{"compound": "monoclinic Na5LiB6O12", "space_group": "C2", "system": "(11-2) slab", "method": "r²SCAN", "E_surf [J/m^2]": 0.32}
{"compound": "NaCaBiO4", "space_group": "Pnma", "method": "HSE", "computed energy band gap [eV]": 2.84}
{"compound": "rhombohedral Mg4VO5", "space_group": "R-3m", "method": "r2SCAN+U", "density ρ [g/cm3]": 4.01, "E_compound − E_competing phases [meV per atom]": 2}
{"compound": "trigonal PbTiTeO6", "space_group": "P-31c", "method": "r2SCANh", "computed minimum direct band gap [eV]": 2.55, "computed E_g (with SOC) [eV]": 2.51, "density ρ [g/cm3]": 6.32, "E_compound − E_competing phases [meV per atom]": -21}
{"compound": "monoclinic InZr3N5", "space_group": "Cm", "method": "r²SCAN", "mean atomic volume [Å³ per atom]": 14.0}
{"compound": "Mn3Sn", "space_group": "Pm-3m", "method": "r²SCAN", "ΔE_f [eV/atom]": -0.06}
{"compound": "VO", "space_group": "Pm-3m", "system": "face: (1 0 0)", "method": "the study of a magnetic slab (r2SCAN)", "m_surf − m_bulk for the most magnetic element [Bohr magnetons]": 0.47}
{"compound": "cubic Au3B7O13Cl", "space_group": "F-43c", "method": "r²SCAN", "mean atomic volume [Å³ per atom]": 9.9}